## sinoite (disilicon dinitride oxide), Cu$_\text{Si}$ defect, charge +1, spin 2, about C1 symmetry, nucleus: Cu with 1 O at 1.78 Å and 3 N at 1.85 to 1.97 Å, part of the defect and with the most spin
PBEsol on HSE06 geometries results
remark: not checked against measurements
C$_{Q}$(⁶³Cu): 12.3 MHz

## gas-phase dissociative ionization e⁻ + TiCp(OMe) → TiCp + OCH3⁺ (rearranged) + 2 e⁻
B2GP-PLYP-D3(BJ)//ωB97X-D3(BJ) results
remark: not checked against measurements; a ground state's spin is unsure
0 K thermochemical threshold energy: 12.26 eV

## wurtzite AlN(0001) thin-film capacitor with its top and bottom Mo(111) electrodes shorted together, 8 cation planes thick, bcc Mo strained to fit the film, abrupt single-domain model, at the interface that the polarization points toward
r²SCAN+rVV10 results
remark: not checked against measurements; an electrode reconstructed; the film reconstructed here
areal density of N(film)–Mo(electrode) contacts: 4.0 per nm²
shortest distance from a film nitrogen atom to an electrode molybdenum atom: 2.44 Å
average N(film)–Mo(electrode) bond length: 2.46 Å
areal density of Al(film)–Mo(electrode) contacts: 24.0 per nm²
shortest distance from a film aluminum atom to an electrode molybdenum atom: 2.59 Å
average Al(film)–Mo(electrode) bond length: 2.81 Å

## 4H polytype of SiC (P6₃mc) in which boron occupies 0.781% of the silicon sites (3.8×10²⁰ dopants per cm³), dopants: neutral and periodic, site: hexagonal, neighbors: 4 C, lattice: undoped r2SCAN, site symmetry: 3m, SOC: off
LAK on r²SCAN geometries results
remark: not checked against measurements; another form is close in energy, and other methods may prefer it
energy of the lowest VBM-derived level in the doped crystal relative to the undoped VBM: -0.153 eV
SW of the lowest VBM sublevel: 16 %
valence band edge shift due to doping (second split component from the bottom): 0.084 eV
spectral weight (SW) of the second lowest of the levels split from the top of the valence band: 83 %

## the reaction Ta(NH3)I* → Ta(NH3)* + I* on N-terminated ε-TaN(10-11)
RPBE//rev-vdW-DF2 results
remark: this method puts whole depositions too far uphill
reaction energy at infinite separation of the adsorbed species: 0.07 eV

## asymmetric 44.4° grain boundary (1 -11 5)/(-1 -1 1) (Σ21) in fluorite CoSi2
r²SCAN + Landauer transport results
remark: this method missed its lab check on pure metals' clean boundaries; a form of nearly equal energy has another resistance
areal resistance: 3.34 fΩ m²
mean reflection coefficient for electrons arriving from the (1 $\bar{1}$1 5) grain: 72.7 %
mean reflection coefficient for electrons arriving from the ($\bar{1}$ $\bar{1}$ 1) grain: 73.5 %
areal Landauer conductance: 0.2190 ×10¹⁵ S/m²

## surface decomposition of MoCl$_{5}$* to MoCl$_{4}$* + Cl* on the Si termination of Mo$_{5}$Si$_{3}$(110)
harmonic transition-state theory on optB88-vdW//rev-vdW-DF2 results
remark: the same calculation in rev-vdW-DF2 missed its lab check on barriers; a bond is so stretched that an adsorbate may be little more than its pieces; it probably has a faster way to split
base-10 logarithm of the per-site reverse rate constant in s⁻¹ at 300 °C and unit coverages: 1.2

## EtOH adsorbed on fluorinated β-Ga2O3(010), with 2.9 terminal F and 8.7 bridging F per nm², intact molecule, surface coverage 0.73 nm^-2
HSE06-D3//r²SCAN+rVV10 results
remark: not checked against measurements; the surface is metastable, as it has a lower form
adsorption energy (negative if bound): -1.81 eV

## bare (100) face of TiN, Mo atom (in Cl4Mo; bonded to 4 Cl, and to N of the surface) of the adsorbed product of the step MoCl5 → MoCl4* + Cl*, adsorption density 0.86 nm⁻²
r²SCAN+rVV10 results
remark: the product may have lower forms
shortest Mo-Cl bond distance: 2.41 Å
longest Mo-Cl bond distance: 2.44 Å
adsorbate–surface Mo–N bond length: 2.03 Å
perpendicular height above the outermost heavy atom of the adsorbate-free substrate: 2.0 Å

## gaseous B(AsH3)⁻, triplet, in loosely held pieces, anion of: (arsine)boron
ωB97M-V//ωB97X-D3(BJ) results
remark: the singlet is spin-contaminated, so the true gap is probably about twice this
ΔE$_{elec}$(singlet − triplet): 0.45 eV

## decomposition of adsorbed RhCl to Rh and Cl adatoms on Rh(211) precovered with 7.5 × 10¹⁴ O atoms/cm², A = 1.07 nm²
optB88-vdW//rev-vdW-DF2 results
remark: the same calculation in rev-vdW-DF2 missed its lab check on clean surfaces' barriers; the layer rearranges into a higher form than its reference, and a lower one may exist; the barrier may be far too high, as the path may not begin at the reactant's lowest pose; the surface itself rearranges
activation energy from the adsorbed reactant: 0.67 eV

## Si-for-Al substitution at the coincidence-type interphase boundary between (110)-oriented NiAl and (0001)-oriented Ru, one solute per 0.93 nm² of interface, lattice-matched at 8:15 surface cells with a 30° twist, mismatch strain of -0.2% and -2.2% taken up by Ru
r2SCAN results
remark: not checked against measurements; an idealized interface, with no sites tried inside the Ru; the conductor would break within itself first
free-surface segregation energy from a substitutional site in bulk NiAl (negative if bound) (solute on the Ru fracture surface): 1.33 eV

## the gas-phase dissociation SiH → Si + H
ωB97M-V//ωB97X-D3(BJ) results
remark: not checked against measurements
0 K bond dissociation energy: 3.10 eV

## gas-phase dissociative electron attachment e⁻ + MoCpCl(CO)2 → MoCl(CO)2 + Cp⁻
PBE0-D3(BJ)//ωB97X-D3(BJ) results
remark: not checked against measurements; a ground state's spin is unsure
0 K thermochemical threshold energy: 2.18 eV

## Cu(111) (clean surface), reaction Mo(cht)(CO)3 → C10H7MoO3* + H* (by C-H scission; Mo(cht)(CO)3 = tricarbonyl(cycloheptatriene)molybdenum), supercell area of 0.88 nm²
RPBE//r²SCAN+rVV10 results
remark: r2SCAN+rVV10 missed its lab check on barriers; crowded by its periodic images; the adsorbed molecule has a nearly broken bond
activation barrier from the adsorbed state: 0.90 eV

## B-ditantalum pentoxide (C2/c, #15), Cr$_\text{Ta}$ defect
G₀W₀@r²SCAN + r²SCAN relaxation energies results
remark: less sure for a partly filled d or f shell; the host's gap is unsure; not converged with the cell's size; not checked against measurements
charge-state transition level (1+/0) referenced to the VBM: 1.50 eV

## hafnium zirconate (Cmmm, #65), Cu$_\text{i}$ defect
DD-RSH-CAM results
remark: a lower state may be missing; less sure for a partly filled d or f shell; this method missed its lab check
charge-state transition level (3+/2+) referenced to the VBM: 0.87 eV
charge-state transition level (3+/2+) under the CBM: 5.58 eV
charge-state transition level (2+/1+) referenced to the VBM: 4.01 eV
charge-state transition level (2+/1+) under the CBM: 2.44 eV

## gaseous AlCl3(py)⁻, doublet, anion of: trichloro(pyridine)aluminium
ωB97X-D3(BJ) results
Hirshfeld charge q(Al): 0.41 e
Hirshfeld atomic charge of each Cl: -0.30 e
Hirshfeld charge on the pyridine ligand: -0.47 e
Hirshfeld ρ$_{s}$(Al): 0.03
spin population (Hirshfeld) of each chlorine atom: 0.00
Hirshfeld spin population on the pyridine ligand: 0.97

## diamond cubic elemental silicon (Fd$\bar{3}$m, #227), (V$_\text{Si}$ + Se$_\text{Si}$) complex, charge -1, spin 1/2, about Cs symmetry, nucleus: Si with 4 Si at 2.36 Å, 4.08 Å from the atom with the most spin, mean of 2 alike
HSE06 results
remark: sensitive to the k-mesh
Voronoi spin population of the atom: 0.016 electrons
s contribution to the site's PAW-sphere spin magnetisation: 0.002 electrons
integrated p spin density inside the atomic PAW sphere: 0.006 electrons
atomic d spin population ρ$_{d}$ (PAW sphere): 0.001 electrons

## gas-phase electron-impact dissociative ionization e + NbOF → NbF⁺ + O + 2e
ωB97M-V//ωB97X-D3(BJ) results
remark: not checked against measurements; unsure, as CCSD(T) disagrees
0 K thermochemical threshold energy: 14.56 eV

## ZB Al$_{0.83}$Sc$_{0.17}$N containing 33.3% gallium (cation basis), zero external stress, random alloy modelled by one Al$_{24}$Ga$_{16}$Sc$_{8}$N$_{48}$ SQS
r²SCAN+rVV10 results
remark: the same calculation in HSE06 missed its lab check
computed band gap E$_{g}$ (counting any defect levels): 3.59 eV

## bare Mo(110), reaction MoCl5 → MoCl4* + Cl* at a full inhibitor layer of trimethylamine (bound by NMe3 → C3H8N* + ½ H2; 3.3 per nm²), less one molecule per cell,, 1.54 nm² cell, gas at 10 Pa
transition-state theory on rev-vdW-DF2//r²SCAN+rVV10 results
remark: not checked against measurements; from a constrained structure, not a true saddle; other bonds change too; with estimated vibrations
Arrhenius E$_{a}$ of the reaction from the adsorbed state at 400 °C: 0.41 eV
log10 of the surface reaction rate constant relative to the adsorbed state, k in s⁻¹, T = 400 °C: 10.2
log10 of the reverse rate constant in s⁻¹ at 400 °C: 0.3
log10 of the reaction probability per surface collision at 400 °C: 0.0

## surface step WOCl$_{4}$* + Si* → WOCl$_{3}$* + SiCl* on the (110) face of tungsten
harmonic transition-state theory on RPBE//rev-vdW-DF2 results
remark: the barrier may be far too high, as the path may not begin at the reactant's lowest pose
log10 of the site-normalized forward rate constant in s⁻¹ at unit coverages, 200 °C: 5.9
log10 of the site-normalized forward rate constant in s⁻¹ at unit coverages, 300 °C: 7.1
log10 of the site-normalized forward rate constant in s⁻¹ at unit coverages, 400 °C: 8.0
base-10 logarithm of the per-site reverse rate constant in s⁻¹ at 300 °C and unit coverages: -2.7

## •O≡Hf3 center near the interface of a-HfO$_{2}$ with single-layer WS$_{2}$, 1.5 Å into the amorphous HfO2 from interface 2, Fermi level at the VBM of monolayer WS2, against H2 molecules
HISS results
remark: one site in one model; not checked against measurements
defect formation energy from the H-passivated site, charge state 0: 2.83 eV
defect formation energy from the H-passivated site, charge state -1: 2.78 eV

## PtS$_{2}$(1L)/Ga$_{2}$S$_{3}$(1L) stack (polar Ga$_{2}$S$_{3}$, α-In$_{2}$Se$_{3}$ prototype), 1×1/1×1 stacking, polar layer strained to match, polarization pointing toward PtS$_{2}$ on its tetrahedral side
optB86b-vdW results
remark: not checked against measurements
VBM energy difference ΔE$_{VBM}$ (PtS$_{2}$ minus polar layer): -0.762 eV
valence-band maximum (VBM) energy of PtS$_{2}$ aligned to the vacuum beneath the polar layer: -7.560 eV
energy of the PtS$_{2}$ conduction band minimum minus that of the polar layer: -0.883 eV
E$_{C}$ of PtS$_{2}$ relative to E$_{vac}$ on the polar-layer side of the stack: -5.957 eV

## Al_Si substitutional defect at the (110) twin boundary in MnP-type NiSi, 0.68 nm² per solute atom
r2SCAN results
remark: not checked against measurements; the fracture surfaces are metastable
Rice-Wang embrittlement energy per solute atom, signed negative for embrittlers and positive for cohesion enhancers, solute at its lowest-energy site on either fracture surface: 0.36 eV
areal change in separation energy caused by the solute, for the most favorable site on either fracture surface: 0.08 J/m2
surface segregation energy from a substitutional site in bulk NiSi, solute at its most stable site on either fracture surface (negative if bound): 0.03 eV

## 4H-carborundum (P6$_{3}$mc, #186), Mo$_\text{Si}$ defect, at the 2a Wyckoff position with 4 C nearest neighbours, average distance 1.88 Å
r2SCAN results
remark: the spin is unsure
number of unpaired spins in charge state +2: 0.0
number of unpaired spins in charge state +1: 1
number of unpaired spins in charge state 0: 2
local magnetic moment on the Mo atom in charge state +1, within its PAW sphere: 0.81 μB
local magnetic moment on the Mo atom in charge state 0, within its PAW sphere: 1.60 μB

## gas-phase reaction SiH3N(C(CH3)(NCH3))(CH3) → SiH3N(C(CH3)(N))(CH3) + CH3
a collision-limit estimate on CCSD(T)//PBE0-D3(BJ) with Lindemann falloff results
remark: not checked against measurements
log10 of the upper-bound rate coefficient in s⁻¹ (300 °C, 100 Pa N$_{2}$ buffer gas): -10.7

## tetragonal (P42/nmc) Hf0.5Zr0.5O2 with Be on 9.38% of the cation sites and compensating vacancies on 4.69% of the O sites, stress-free, one quasi-random Zr15Hf14Be3O61 cell
r2SCAN results
remark: not checked against measurements
pseudocubic short-axis length: 5.055 Å
pseudocubic lattice parameter b$_{pc}$, with a$_{pc}$ ≤ b$_{pc}$ ≤ c$_{pc}$: 5.068 Å
largest pseudocubic lattice parameter: 5.176 Å

## gas-phase reaction Ta(NtBu)(NEt2)3 → Ta(NtBu)(NEt2)2 + NEt2
a collision-limit estimate on r²SCAN-D4//PBE0-D3(BJ) results
remark: not checked against measurements
upper bound on log10(k∞/s⁻¹) at 200 °C: -17.8
upper bound on log10(k∞/s⁻¹) at 300 °C: -11.0
upper bound on log10(k∞/s⁻¹) at 400 °C: -6.2

## TiN(001)/m-ZrO$_{2}$(010)/TiN(001) stack with 5.5 extra O atoms per nm², Ti atom (bonded to 1 O at 1.76 Å and 5 N at 2.04 to 2.31 Å; bonded to the added O; in the electrode's outer plane) at interstitial O (1.8 Å into the monoclinic ZrO2(010) from the electrode's outer plane) in a stack
PBEsol ΔSCF on r²SCAN geometries results
remark: atoms' shifts narrowly missed their lab check; one small model of the interface; includes a wider rearrangement of the stack
E$_{B}$(Ti 2p, with defect) − E$_{B}$(Ti 2p, same atom without defect): -0.15 eV
Ti 2p initial-state shift referenced to the same atom without the defect: -0.29 eV
final-state contribution to the Ti 2p core-level shift relative to the same atom without the defect: 0.14 eV

## Si0.5Ge0.5(100)-(2×1), with one F on each dimer atom, etch step F2(g) → F (on its neighbour Si and a further Si) + F (on its neighbour Si), with the surface's Si-Si parted (the first reaction of F2 near the Ge-Si dimer bond of (*Si)2(*SiF)GeF), at a site where one Ge atom starts bonded to F at 1.74, Si at 2.40, Si at 2.41, Si at 2.46 Å, 1.22 nm² cell
r²SCAN+rVV10 results
remark: one random arrangement of the alloy
zero-point energy change upon adsorption prior to reaction: 0.03 eV
reaction ZPE change, ΔZPE_rxn (product minus separated reactants): 0.05 eV